Simulation summary

| Compound | Symmetry | Case | Functional | Result | observed |
|---|---|---|---|---|---|
| Hf3SnS8 | P2/m | La substituting for Hf (site 1 of 2), 1 in 6 | rVV10 | a 5.717 Å; b-axis lattice constant 3.784 Å; c 13.09 Å; average distance from the dopant site to its 6 nearest neighbors 2.885 Å; volume change per atom 1.704 % | - |
| α-PbO2-type GeO2 | Pbcn, orthorhombic | Te_Ge, 1/8 substitution | r²SCAN | a 4.427 Å; b-axis lattice constant 5.389 Å; c 4.903 Å; average distance from the dopant site to its 6 nearest neighbors 2.104 Å; volume change per atom 6.755 % | - |
| orthorhombic Zr2IrCo | Cmcm, orthorhombic | - | r²SCAN | a 3.339 Å; b-axis lattice constant 19.62 Å; c 4.250 Å; density ρ 10.34 g/cm³; average nearest-neighbor distance ⟨dNN⟩ 2.715 Å; mean interatomic distance between iridium and its 11 nearest neighbouring atoms 2.906 Å | - |
| hexagonal Ti3GeN2 | P63/mmc, hexagonal | S_N, 1/16 substitution | r²SCAN | a 3.031 Å; c 17.91 Å; average distance from the dopant site to its 6 nearest neighbors 2.311 Å; volume change per atom 2.364 % | - |
| trigonal AuSb4Te7 | P-3m1, trigonal | Sn_Sb (site 2 of 2), 1/12 substitution | r²SCAN+D3(BJ) | a 4.248 Å; c 23.57 Å; average distance from the dopant site to its 6 nearest neighbors 3.098 Å; volume change per atom -0.646 % | - |
| Heusler Co2MnGa | Fm-3m, cubic | Re_Mn, 25% Re substitution | r²SCAN | a 5.729 Å; average distance from the dopant site to its 8 nearest neighbors 2.459 Å; volume change per atom 2.772 % | - |
| γ2-Mn5Al8 | - | Li_Al (next to 7 Al and 5 Mn), 1/16 substitution | r²SCAN | a 12.89 Å; c 7.843 Å; average distance from the dopant site to its 12 nearest neighbors 2.826 Å; volume change per atom 1.024 % | - |
| La3Te4 | I-43d | S substituting for Te, 1 in 16 | r²SCAN | a 9.695 Å; average distance from the dopant site to its 9 nearest neighbors 3.510 Å; volume change per atom -0.685 % | - |
| monoclinic PdV2S2Se4 | C2/m, monoclinic | - | r²SCAN+rVV10 | a 12.19 Å; b-axis lattice constant 3.160 Å; c 9.885 Å; density ρ 5.630 g/cm³; average nearest-neighbor distance ⟨dNN⟩ 2.403 Å; conventional unit cell angle β 114.3 deg | - |
| rhombohedral Sc3AlO6 | R-3, rhombohedral | P_O (site 2 of 2), 1/24 substitution | HSE06 | a 8.693 Å; c 10.34 Å; average distance from the dopant site to its 4 nearest neighbors 2.527 Å; volume change per atom 2.573 % | - |
| tetragonal TiCoCu | P4/nmm, tetragonal | Pd_Cu, 1/8 substitution | PBEsol | a 3.052 Å; c 8.071 Å; average distance from the dopant site to its 14 nearest neighbors 2.758 Å; volume change per atom 1.362 % | - |
| triclinic In2Ga5P3Sb4 | P1, triclinic | - | r²SCAN | a 4.224 Å; b-axis lattice constant 4.225 Å; c 24.26 Å | - |
| monoclinic LiYI4 | P2/m, monoclinic | - | HSE06+D3 | a 7.518 Å; b-axis lattice constant 4.325 Å; c 7.423 Å; density ρ 4.359 g/cm³; average nearest-neighbor distance ⟨dNN⟩ 2.999 Å; mean interatomic distance between iodine and its 3 nearest neighbouring atoms 3.018 Å | - |
| cubic LiBa4Sb3O12 | Im-3m, cubic | - | r²SCAN | a 8.239 Å | a = 8.217 Å |
| monoclinic TaAlB | C2/c, monoclinic | C_B, 1/10 substitution | r²SCAN | a 3.303 Å; b-axis lattice constant 14.60 Å; c 3.077 Å; average distance from the dopant site to its 2 nearest neighbors 1.731 Å; volume change per atom -0.586 % | - |
| tetragonal Mo2GeSi3 | P4mm, tetragonal | Al_Ge, 1/4 substitution | r²SCAN | a 3.223 Å; c 7.960 Å; average distance from the dopant site to its 10 nearest neighbors 2.661 Å; volume change per atom -0.082 % | - |